First-principles data

- LiYPdSn (space group F-43m): SevenNet-0 (machine-learned potential) cell volume per atom 19.1 A^3/atom
- AlBP₂ (space group P3m1), at 10 GPa: SevenNet-l3i5 (machine-learned potential) cell volume per atom 14.5 A^3/atom
- CdSb₂ (space group P-3m1): HSE06 cell volume per atom 28.2 A^3/atom
- CaHfZrIr₂ (space group I-4m2): PBEsol cell volume per atom 21.7 A^3/atom